DFT results

PBEsol gives GeSi (P3m1, No. 156) a G_Hill of 55.51 GPa, a Hill-averaged Young's modulus of 135.7 GPa, an elastic stiffness constant C11 of 163.4 GPa, an elastic stiffness constant C12 of 45.58 GPa and an elastic stiffness constant C13 of 36.17 GPa.
PET-OMat-S+D3(BJ) (machine-learned potential) gives Sn4S5Se3 (P3m1) a G_Hill of 19.28 GPa, a Hill-averaged Young's modulus of 48.46 GPa, an elastic stiffness constant C11 of 111.1 GPa, an elastic stiffness constant C12 of 31.21 GPa, an elastic stiffness constant C13 of 14.09 GPa and an elastic stiffness constant C33 of 28.30 GPa.